DFT results

Task: estimate the HSE06 on r2SCAN geometries result for a Ga atom (bonded to 4 O; to 5 O without the defect; 2.24 Å from the defect) at an O vacancy holding one H (charge -1; as H on metal; the missing O was bonded to 1 Ga and 3 Zn; nearest metals Zn at 2.0 Å, Ga at 2.2 Å, Zn at 2.5 Å, Zn at 2.5 Å and Zn at 2.7 Å) in underdense amorphous InGaZnO4 of density 5.53 g/cm³ (remark: such values missed their lab check; a learned potential made the glass; it may ionize in a larger cell; metals trap two of the electrons, and in HSE06 such forms are almost never as stable as charge +1).
Answer: nuclear quadrupole coupling constant C_Q of ⁷¹Ga 44.3 MHz